Calculated properties

- CsKIBr in R3m, rhombohedral: r2SCAN+rVV10 distance to the next valence band 0.00 eV
- Cs3RbCr2O8 in P-3m1: DFT-r2SCAN distance to the next valence band 0.00 eV